Calculated properties

formula; system; functional; remark; log10 of the forward rate constant in s⁻¹ (200 °C); log10 of the forward rate constant in s⁻¹ (300 °C); log10 of the forward rate constant in s⁻¹ (400 °C); log10 of the backward rate constant in s⁻¹ (300 °C, per site at unit coverages)
elementary step CCHC(C)CHCHCC* + * → CCHCHC(C)CHC* + C* on Ru(0001); -; harmonic transition-state theory on r²SCAN+rVV10//rev-vdW-DF2; the same calculation in rev-vdW-DF2 missed its lab check on barriers; 2.1; 4.1; 5.5; -1.9
reaction Ru(acac)2(CO)* → Ru(acac)2* + CO* on Al-terminated RuAl(100); acac: acetylacetonate; harmonic transition-state theory on rev-vdW-DF2; "this method missed its lab check on barriers; the saddle has no imaginary mode on a rigid slab"; -3.0; -0.3; 1.6; 5.6